Crystal, Symmetry, Case, Theory, Average transverse strain [%]
Ta3Mo3ZnGe, R3, +0.8% uniaxial strain along [0001], PBE, -0.268
WMoS2Te2, P-6m2, -0.5% uniaxial strain along [0001], PBE+D3(BJ), 0.030
wurtzite GaAs, P63mc, +0.75% uniaxial strain along [0001], PBEsol, -0.131
Si4C3Ge, P63mc, -4.5% uniaxial strain along [0001], PBEsol, 0.673
ordered Hf0.75Ti0.25W2, R3m, +0.8% uniaxial strain along [0001], PBE, -0.233
W3MoCrN5, P3m1, +1% uniaxial strain along [0001], PBEsol, -0.258
CdZnSeTe, R3m, +1% uniaxial strain along [1-100], PBEsol, -0.314
GaAl3N4, P3m1, +1.6% uniaxial strain along [0001], PBEsol, -0.303
Ga3AlIn2N6, P31m, +3% uniaxial strain along [1-100], r2SCAN, -0.813
V2Sn2S7Se, P3m1, +2% uniaxial strain along [11-20], PBE+D3(BJ), -0.767
TaWMoP3, P3m1, +4.5% uniaxial strain along [0001], LDA, -1.565
Ti3C2Si, P63/mmc, +0.5% uniaxial strain along [1-100], r2SCAN, -0.100